Simulation summary

1. H diffusion along the Σ19 (116)[1-10] symmetric tilt grain boundary in bcc Mo: RPBE (remark: the same calculation in r2SCAN missed its lab check) segregation energy from its most stable site in bulk Mo (negative if bound) -0.90 eV
2. Nb diffusion along the coincidence-site-lattice interface between Mo(110) and Ti-terminated TiN(111), 14:13 surface unit cells, twist angle 0.8°, in-plane strain in TiN of 0.2% and -2.7%: DFT (PBEsol) (remark: the same calculation in r2SCAN missed its lab check; an idealized interface) segregation energy from its most stable site in bulk Mo (negative if bound) 0.06 eV